First-principles data

formula	symmetry	system	functional	remark	result
single Y atom adsorbed on Ir(111)	-	-	transition-state theory on RPBE with r2SCAN+rVV10's prefactor	the same calculation in r2SCAN+rVV10 missed its lab check on barriers	hop frequency per pathway in the easiest direction at 25 °C 2.5e+08 s⁻¹; hop frequency per pathway in the easiest direction at 100 °C 1.5e+09 s⁻¹; hop frequency per pathway in the easiest direction at 250 °C 1.2e+10 s⁻¹; hop frequency per pathway in the easiest direction at 400 °C 3.8e+10 s⁻¹
rutile germanium dioxide	P4_2/mnm	nitrogen incorporated on the oxygen sublattice (N_O), net spin 0 μB at charge +5 and 1 μB at charge +4, in a metastable form at charge +5	DFT (r2SCAN)	it has rearranged away from the named sites; the same atoms are lower as another defect; an unsure charge correction; one charge would lose its carrier to a band; this method missed its lab check	charge-state transition level (5+/4+) referenced to the VBM -0.90 eV; charge-state transition level (5+/4+) under the CBM 3.40 eV
Al(CH3)3 adsorbed on Al/Ni-terminated NiAl(110) precovered with 7.5 CH3 per nm²	-	0.94 nm² cell	r2SCAN+rVV10//rev-vdW-DF2	the same calculation in rev-vdW-DF2 missed its lab check on clean surfaces; the layer has a lower arrangement that the search missed; it binds differently on the clean surface	ΔΔE_ads vs. clean surface (positive = weaker binding) 0.42 eV
wurtzite gallium nitride	-	gallium–phosphorus defect pair (Ga_i–P_N), charge +3, Cs symmetry	HSE06 at r2SCAN's lattice	-	interatomic distance d_P–Ga from the defect P, averaged over 4 adjacent Ga atoms 2.265 Å
hydroxylated alpha-Al2O3 (0001) carrying 15.3 × 10¹⁴ bridging OH/cm²	-	band of the antisymmetric C-H stretch of CH3 bonded to Al (4 modes per cell) at the reacting site after the step O-SiMe3* + AlMe3 → O-AlMe2* + SiMe4 (earlier: SiMe3(NMe2) binds at O-H and loses NMe2 as HNMe2), 1.4 nm² cell	r2SCAN+rVV10	such values missed their lab check in r2SCAN+rVV10; the product may have lower forms	lowest harmonic frequency in the band 3036 cm-1; harmonic wavenumber of the highest mode in the band 3066 cm-1; harmonic frequency ω seen with the IR field perpendicular to the surface plane 3065 cm-1; harmonic wavenumber for an electric field parallel to the surface 3048 cm-1
HfZrO4	Pc	Si on Hf's site, net spin 1 μB at charge +1 and 0 μB at charge 0	DFT (r2SCAN)	it has rearranged away from the named sites; such barriers missed their lab check, and real ones can be far lower	ΔEb for electron capture, q = +1 (classical, from potential energy curves along the configuration coordinate) 1.13 eV
amorphous SiO2 with 4.1 OH per nm²	-	band of the Si-O stretch of OH bonded to Si (mixed with the motion of the slab's own bonds; the lower in wavenumber of 2 such; 4 modes per cell) at the reacting site before the step O-H* + SiMe3(NEt2) → O-SiMe2(NEt2)* + CH4, 1.5 nm² cell	rev-vdW-DF2	not checked against measurements; one small patch, and a learned potential made the glass	infrared intensity I⊥ (per cell, field perpendicular to the surface plane) 250 km/mol
cubic gallium phosphide	-	calcium incorporated on the gallium sublattice (Ca_Ga)	r2SCAN with HSE06 band edges	this method missed its lab check on levels	zero-phonon transition energy for electron capture by the q = 0 defect 1.78 eV; lattice reorganization energy λ (e⁻ capture, initial q = 0) 0.33 eV; mean energy of the phonons coupled to electron capture by a center of charge 0 24 meV; lower bound on the HR factor for electron capture at charge 0 13.7; classical activation energy for non-radiative electron capture by a centre of charge 0 1.62 eV; PL FWHM (300 K, electron capture, initial charge 0) 0.32 eV
monoclinic P21/c Hf0.5Zr0.5O2 with 6.25% cation-site Tm doping and 1.56% of O sites vacant for charge compensation	-	stress-free, one quasi-random Hf15Zr15Tm2O63 cell	r2SCAN+rVV10	not checked against measurements	energy relative to the polar orthorhombic Pca2_1 phase -30.2 meV per formula unit
the aqueous cleavage of the Ti-O bond of Ti(OH)3-OTi(OH)3 (a cluster model of TiO2) by HF2⁻	-	4 further explicit waters, etchant at 1 mol/L, a path on which the metal first binds the new group	ωB97M-V/SMD//B3LYP-D4	this method missed its lab check; includes the metal's uptake of water; the metal may hold too few waters; forms with a further bridge, which can be much lower, were left out	ΔG of the product complex vs. separated reactants (25 °C) -26.8 kJ mol⁻¹
gaseous Al(MeCp)Me	-	name: methyl(methylcyclopentadienyl)aluminium	G0W0@ωB97X-D3(BJ)//ωB97X-D3(BJ)	not checked against measurements	ionization energy of occupied level 1, counted from the highest, degenerate levels grouped 6.3 eV; ionization energy of occupied level 2, counted from the highest, degenerate levels grouped 8.7 eV; ionization energy of occupied level 3, counted from the highest, degenerate levels grouped 9.1 eV; ionization energy of occupied level 4, counted from the highest, degenerate levels grouped 9.3 eV; ionization energy of occupied level 5, counted from the highest, degenerate levels grouped 10.4 eV; ionization energy of occupied level 6, counted from the highest, degenerate levels grouped 11.1 eV
a shorted capacitor of tetragonal (P4mm) KNbO3 (001) between VN(001) electrodes	-	17 cation planes thick, ending in KO, rock-salt VN strained to fit the film, started as one domain	r2SCAN+rVV10	not checked against measurements	lower principal value of the electrode's lattice-mismatch strain when fitted to the film (positive if stretched) -3.1 %; higher principal epitaxial strain of the electrode on the film (tensile positive) -3.1 %
4H-SiC	P63mc	vacancy of C next to interstitial H, on the hexagonal site of C, net spin 1 μB at charge +2 and 0 μB at charge +1, in a metastable form at charge +1	DFT (r2SCAN)	one charge is never the lowest (negative U); other motions may carry the capture; such barriers missed their lab check, and real ones can be far lower	Marcus-theory energy barrier to electron capture, initial charge +2 0.91 eV
gaseous Ta(CH2SiMe3)Cl4	-	name: tetrachloro(trimethylsilylmethyl)tantalum	ωB97M-V without VV10//ωB97X-D3(BJ)	not checked against measurements	static electronic polarizability (αxx + αyy + αzz)/3 26.0 Å³
Sb on Ni's site in amorphous Ni55W45	-	mean over sites	PBEsol on r2SCAN geometries	not checked against measurements; a learned potential made the glass	substitution energy relative to bulk Sb and bulk Ni 0.89 eV
6-atom Al cluster on hydroxylated monoclinic HfO2(-111), with 2.3 terminal OH and 2.3 bridging OH per nm²	-	unreacted with the surface	DFT (PBEsol)	the same calculation in r2SCAN+rVV10 missed its lab check; rests on an intact structure that is metastable against reacting with the surface; the flat form isn't level	total energy difference, heaped or upright configuration minus flat-lying configuration -0.39 eV